Simulation summary

r²SCAN+rVV10 gives a shorted capacitor of polar (Pca21) Hf0.5Zr0.5O2 (001) between W(110) electrodes (8 cation planes thick, ordered alloy, bcc W strained to fit the film, abrupt single-domain model, polarization counted from cubic fluorite, with 1/2 H added for each outermost cation at its top interface, polarized away from the top interface, at the interface that the polarization points away from) (remark: not checked against measurements) a greatest height of the film's O beyond its outermost cations of 1.44 Å.